First-principles data

Within r2SCAN, an O atom (bonded to 2 In, 1 Ga and 1 Zn; to 2 In and 1 Ga without the defect; 3.14 Å from the defect) at an O vacancy (charge +2; the missing O was bonded to 1 Ga and 2 Zn; nearest metals Ga at 2.0 Å, Ga at 3.0 Å, Zn at 3.0 Å, Zn at 3.0 Å and Ga at 3.1 Å) in non-crystalline InGaZnO4 formed by cooling at 270 kelvin per picosecond (remark: such values missed their lab check; a learned potential made the glass; includes a lasting rearrangement of the glass) is found to have an oxygen-17 quadrupolar coupling C_Q of -3.05 MHz and a quadrupolar asymmetry of 0.85.